Calculated properties

Mn1 Re1 S4 (No. 2) by PBE+D3(BJ) -> heat of formation -0.68 eV atom⁻¹
C1 N2 Zr3 (No. 71) by GGA-PBE (remark: doubtful: it includes the strain energy of another functional's geometry) -> heat of formation -1.52 eV atom⁻¹